Formula  Space group  Case  Method  Remark  Result
BaCr2(P2O7)2  P-1  (001) surface, ending in O over PO  r2SCAN+U  -  vertical relaxation of surface oxygen (negative towards the centre of the slab) 0.02 angstrom
hexagonal magnesium imide(10-10) surface  P6/m  terminated by H over MgN  r2SCAN meta-GGA  -  energy of occupied surface states above the valence band maximum 0.20 eV; direction-averaged surface stress (tensile positive) 0.2 N/m
YCo5  P6/mmm  (10-11) surface, ending in half a plane of Co over Co and YCo2  r2SCAN meta-GGA  -  vertical relaxation of surface cobalt (negative towards the centre of the slab) -0.11 angstrom
zinc aluminate spinel  -  vacancy on the O sublattice  r2SCAN with HSE06 band edges  further charges may be stable  no-phonon line energy for electron trapping by the defect in charge state +2 3.09 eV; reorganisation energy λ for electron capture by a centre of charge +2 1.46 eV; mean phonon energy of the q → q − 1 electron-capture transition with q = +2 54 meV; lower limit on the Huang–Rhys factor for electron capture by a center of charge +2 27.2; classical energy barrier to non-radiative electron capture by the defect in charge state +2 0.45 eV; photoluminescence peak energy for radiative recombination of a conduction-band electron with the defect in charge state +2 1.62 eV
monoclinic As2Sb4Se3  C2/m  vacancy on the As sublattice, in the growth that favours it most  r2SCAN+rVV10 with HSE06 band edges  further charges may be stable  defect formation energy of the +3 charge state for E_F at the valence band edge 1.12 eV; defect formation energy of the +1 charge state for E_F at the valence band edge 0.85 eV; defect formation energy of the 0 charge state for E_F at the valence band edge 0.92 eV
tetragonal MgP2Sn  I-42d  vacancy on the Sn sublattice  r2SCAN with HSE06 band edges  further charges may be stable  unpaired electron count at charge +2 0.00; unpaired electron count at charge +1 1; unpaired electron count at charge 0 0.00; unpaired electron count at charge -2 0.00
triclinic P4Pr3Rb3S16  P-1  vacancy on the S sublattice, site 2i at 0.27 0.08 0.7  r2SCAN+rVV10 with HSE06 band edges  further charges may be stable  PL band width W(300 K) for electron capture by the +1 state 0.59 eV
trigonal H6MgSr2(10-10) surface  P-3m1  terminated by H over Sr  r2SCAN meta-GGA  -  vertical relaxation of surface hydrogen (negative towards the centre of the slab) 0.03 angstrom
melilite-type Ba2Ge2MgO7  -  Mg-site Ni  HSE06 hybrid DFT  -  (+/0) level relative to the valence band maximum 1.82 eV; (+/0) level's depth below the conduction band minimum 3.70 eV; (0/-) level relative to the valence band maximum 5.44 eV; (0/-) level's depth below the conduction band minimum 0.07 eV
monoclinic GaTe  C2/m  Te vacancy, site 4i at 0.34 0 0.32  r2SCAN+rVV10 with HSE06 band edges  -  (0/-) level relative to the valence band maximum 0.77 eV; (0/-) level's depth below the conduction band minimum 0.91 eV; (-/2-) level relative to the valence band maximum 1.03 eV; (-/2-) level's depth below the conduction band minimum 0.65 eV
rhombohedral Ba3Dy4O9  R32  vacancy on the O sublattice  DD-RSH-CAM  further charges may be stable; The perfect crystal gains by a distortion that a defect or a carrier set off in another calculation, so it is probably unstable at 0 K, and these numbers are for the undistorted form; 4f levels left out  (2+/+) level relative to the valence band maximum 3.87 eV; (2+/+) level's depth below the conduction band minimum 2.15 eV; (+/0) level relative to the valence band maximum 4.90 eV; (+/0) level's depth below the conduction band minimum 1.12 eV
cubic Cd3HgSe4  P-43m  Se antisite on the Cd site, in the growth that favours it most  r2SCAN+rVV10 with HSE06 band edges  -  defect formation energy of the +2 charge state for E_F at the valence band edge 0.87 eV; defect formation energy of the +1 charge state for E_F at the valence band edge 1.09 eV; defect formation energy of the 0 charge state for E_F at the valence band edge 1.50 eV; defect formation energy of the -1 charge state for E_F at the valence band edge 2.84 eV; defect formation energy of the -2 charge state for E_F at the valence band edge 4.02 eV
δ-strontium metasilicate  -  Sr-site Li, site 2i at 0.41 0.77 0.35, in the growth that favours it most  r2SCAN with HSE06 band edges  further charges may be stable  defect formation energy of the 0 charge state for E_F at the valence band edge 1.97 eV; defect formation energy of the -1 charge state for E_F at the valence band edge 3.58 eV
monoclinic bismuth oxyselenide  C2/c  -  r2SCAN+rVV10  -  theoretical monolayer energy gap 2.04 eV; theoretical lowest single-layer direct bandgap 2.16 eV; theoretical monolayer band gap with spin-orbit coupling 1.82 eV
wurtzite zinc oxide  P63mc  Zn-site Ag paired with O-site S  HSE06 hybrid DFT  -  (3+/0) level relative to the valence band maximum 0.74 eV; (3+/0) level's depth below the conduction band minimum 1.79 eV; (0/-) level relative to the valence band maximum 1.57 eV; (0/-) level's depth below the conduction band minimum 0.96 eV
2H-aluminum nitride  -  N-site C paired with Al-site Zn  HSE06 hybrid DFT  C_N–Zn_Al(+3) has rearranged away from the named sites  E_b for C_N³⁺ + Zn_Al⁰ ⇌ (C_N-Zn_Al)³⁺ (positive if bound) 3.28 eV